First-principles data

| Formula | Symmetry | System | Functional | Remark | Result | expt. |
|---|---|---|---|---|---|---|
| Ge3Se5Sn3Te | P4mm | (001) biaxial strain, ε = -1.6% | HSE06 | - | calculated electronic band gap 0.3 eV | - |
| Ba2O2Se2Sn | P2_1/m | - | PBEsol | - | calculated electronic band gap 1.3 eV | - |
| ReSSe | P3m1 | - | rev-vdW-DF2 | - | volume per atom 19 A^3/atom | - |
| C4Cr4Mo2NbZr | I4mm | under 2.5 GPa pressure | r²SCAN | - | lattice parameter a 4.400 angstrom; c lattice constant 14.13 angstrom; ρ_calc 7.672 g cm⁻³; mean NN distance 2.005 angstrom; shortest center-to-vertex distance in the Zr coordination polyhedron 2.200 angstrom; maximum first-shell bond length around zirconium 2.228 angstrom | - |
| FeCo7 | P-6m2 | - | PBEsol | - | lowest zone-centre optic mode frequency (negative when imaginary) 133.1 1/cm | - |
| AlCaF6 | Fm-3m | - | PET-MAD-S 1.6 (machine-learned potential) | - | G_Hill 22.76 GPa; modulus of elasticity (Hill average) 61.11 GPa; C11 160.1 GPa; C12 16.87 GPa; C44 7.83 GPa; VRH Poisson's ratio 0.342 | - |
| Co2Si2Ta | I4/mmm | (100) biaxial strain, ε = +2.4% | SG4 | - | near-Fermi-level density of states (DOS, window half-width ≈ 0.2 eV) 0.487 states/eV per atom; strain energy 15.99 meV per atom; average in-plane normal stress (+ tensile, − compressive) 8.349 GPa | - |
| GeSiO4 | Fdd2 | +1.5% uniaxial strain along [001] | PBEsol | - | electron band mass 0.50 m_e | - |
| Cu3GeP6Si2 | C2 | - | r²SCAN | - | formation enthalpy -0.2 eV atom⁻¹ | - |
| chalcopyrite AlCuS2 | - | strained +2.25% in shear between [100] and [001] | PBEsol | - | electron band mass 0.20 m_e | unstrained AlCuS2 (I-42d): electron mass = 0.12 m_e (single crystal, exciton reflectivity analysis) |
| Ga2InLaPd | Imm2 | (100) biaxial strain, ε = +4.5% | GAM | - | calculated electronic band gap 0.0 eV | - |
| NaO3Sb | Cmcm | [010] axis strained uniaxially by +1% | PBEsol | doubtful | harmonic average of the effective mass of holes over crystal directions 1.465 m_e | - |
| A15 SnV3 | Pm-3n | -1.5% biaxial (111) strain at constant perpendicular cell length | r²SCAN | - | mean NN distance 2.515 angstrom; shortest center-to-vertex distance in the V coordination polyhedron 2.443 angstrom; maximum first-shell bond length around vanadium 3.028 angstrom | - |
| As3B2In4P3 | P3m1 | - | r²SCAN | - | G_Hill 28.73 GPa; modulus of elasticity (Hill average) 76.04 GPa; C11 95.72 GPa; C12 58.33 GPa; C13 43.01 GPa; C33 179.8 GPa | - |
| K3MoTe4 | I-43m | - | PBEsol | - | net magnetization 0.1 μB per atom | - |
| GeNScTi | P-3m1 | - | TPSS | - | near-Fermi-level density of states (DOS, window half-width ≈ 0.2 eV) 0.526 states/eV per atom | - |